Compound & Symmetry & Case & Method & Remark & Result \\
\hline
AgInSe$_2$ (AISe) & R$\bar{3}$m, no. 166 & - & PBEsol + Boltzmann transport with electron-phonon scattering & the same calculation in r2SCAN missed its lab check on Hall coefficients for a constant mean free path; it has a gap, or nearly one, in some functional, so may be no metal; the lattice has imaginary phonons at 295 K in one or more functionals; may not be converged; the phonons aren't converged & ordinary weak-field Hall coefficient at 295 K (negative if electron-like) (field along a) -2.12 ×10⁻¹⁰ m³/C; ordinary weak-field Hall coefficient at 295 K (negative if electron-like) (field along c) -4.77 ×10⁻¹⁰ m³/C; ordinary weak-field Hall coefficient at 295 K (negative if electron-like) (averaged over directions) -3.00 ×10⁻¹⁰ m³/C; phonon-limited Hall mobility at 295 K (from the means over directions) 2.7 cm²/(V s) \\
ZrIr$_3$B$_4$ & P6$_3$/m, no. 176 & r2SCAN structure & r2SCAN + Boltzmann transport with a constant mean free path & this method missed its lab check; so anisotropic that a polycrystal's value can lie far from the mean & ordinary weak-field Hall coefficient at 295 K (negative if electron-like) (field along a) -5.08 ×10⁻¹⁰ m³/C; ordinary weak-field Hall coefficient at 295 K (negative if electron-like) (field along c) 2.67 ×10⁻¹⁰ m³/C; ordinary weak-field Hall coefficient at 295 K (negative if electron-like) (averaged over directions) -2.50 ×10⁻¹⁰ m³/C \\
La$_3$HfBi$_5$ & P6$_3$/mcm, no. 193 & r2SCAN structure & r2SCAN with spin–orbit coupling + Boltzmann transport with a constant mean free path & the same calculation in r2SCAN missed its lab check; without dispersion, so weakly bound layers or chains may lie too far apart; so anisotropic that a polycrystal's value can lie far from the mean & ordinary weak-field Hall coefficient at 295 K (negative if electron-like) (field along a) 5.57 ×10⁻¹⁰ m³/C; ordinary weak-field Hall coefficient at 295 K (negative if electron-like) (field along c) 26.1 ×10⁻¹⁰ m³/C; ordinary weak-field Hall coefficient at 295 K (negative if electron-like) (averaged over directions) 12.4 ×10⁻¹⁰ m³/C \\
PdBi & P2$_1$/c, no. 14 & r2SCAN structure, axes a < c < b & HSE06 + Boltzmann transport with a constant relaxation time & the same calculation in r2SCAN missed its lab check on Hall coefficients for a constant mean free path & ordinary weak-field Hall coefficient at 295 K (negative if electron-like) (averaged over directions) 0.875 ×10⁻¹⁰ m³/C \\
W$_3$NiB$_3$ & Cmcm, no. 63 & r2SCAN structure, axes a < b < c & r2SCAN + Boltzmann transport with a constant mean free path & this method missed its lab check & ordinary weak-field Hall coefficient at 295 K (negative if electron-like) (field along a) -3.56 ×10⁻¹⁰ m³/C; ordinary weak-field Hall coefficient at 295 K (negative if electron-like) (field along b) -1.03 ×10⁻¹⁰ m³/C; ordinary weak-field Hall coefficient at 295 K (negative if electron-like) (field along c) -2.05 ×10⁻¹⁰ m³/C; ordinary weak-field Hall coefficient at 295 K (negative if electron-like) (averaged over directions) -2.22 ×10⁻¹⁰ m³/C \\
Na$_3$Pt$_4$Ge$_4$ & I$\bar{4}$3m, no. 217 & r2SCAN structure & HSE06 + Boltzmann transport with a constant mean free path & the same calculation in r2SCAN missed its lab check & ordinary weak-field Hall coefficient at 295 K (negative if electron-like) 3.17 ×10⁻¹⁰ m³/C \\
Lu$_2$Mo$_2$C$_3$ & C2/m, no. 12 & r2SCAN structure, axes b < c < a & PBEsol + Boltzmann transport with a constant relaxation time & the same calculation in r2SCAN missed its lab check on Hall coefficients for a constant mean free path; the mean Hall coefficient's sign depends on the scattering that is assumed; so anisotropic that a polycrystal's value can lie far from the mean & ordinary weak-field Hall coefficient at 295 K (negative if electron-like) (averaged over directions) -5.33 ×10⁻¹⁰ m³/C \\
Ni3P-type Ta$_3$Ge & - & r2SCAN structure & r2SCAN + Boltzmann transport with a constant mean free path & this method missed its lab check & ordinary weak-field Hall coefficient at 295 K (negative if electron-like) (field along a) 12.1 ×10⁻¹⁰ m³/C; ordinary weak-field Hall coefficient at 295 K (negative if electron-like) (field along c) 2.09 ×10⁻¹⁰ m³/C; ordinary weak-field Hall coefficient at 295 K (negative if electron-like) (averaged over directions) 8.73 ×10⁻¹⁰ m³/C \\
Zr$_3$AlN & Cmcm, no. 63 & r2SCAN structure, axes a < c < b & LAK + Boltzmann transport with a constant mean free path & the same calculation in r2SCAN missed its lab check; so anisotropic that a polycrystal's value can lie far from the mean & ordinary weak-field Hall coefficient at 295 K (negative if electron-like) (field along a) 16.0 ×10⁻¹⁰ m³/C; ordinary weak-field Hall coefficient at 295 K (negative if electron-like) (field along b) 1.28 ×10⁻¹⁰ m³/C; ordinary weak-field Hall coefficient at 295 K (negative if electron-like) (field along c) -1.04 ×10⁻¹⁰ m³/C; ordinary weak-field Hall coefficient at 295 K (negative if electron-like) (averaged over directions) 5.41 ×10⁻¹⁰ m³/C \\
LaRhSi & P213 & r2SCAN structure & HSE06 + Boltzmann transport with a constant relaxation time & the same calculation in r2SCAN missed its lab check on Hall coefficients for a constant mean free path & ordinary weak-field Hall coefficient at 295 K (negative if electron-like) 10.3 ×10⁻¹⁰ m³/C \\
ScPd2Ga & Fm-3m & r2SCAN structure & r2SCAN with spin–orbit coupling + Boltzmann transport with a constant mean free path & the same calculation in r2SCAN missed its lab check; the lattice has imaginary phonons at 295 K in one or more functionals & ordinary weak-field Hall coefficient at 295 K (negative if electron-like) 1.00 ×10⁻¹⁰ m³/C \\
Cu3Au-type Pt$_3$Sn & - & r2SCAN structure & r2SCAN with spin–orbit coupling + Boltzmann transport with a constant mean free path & the same calculation in r2SCAN missed its lab check; the lattice has imaginary phonons at 295 K in one or more functionals; the mean Hall coefficient's sign depends on the scattering that is assumed & ordinary weak-field Hall coefficient at 295 K (negative if electron-like) 14.3 ×10⁻¹⁰ m³/C \\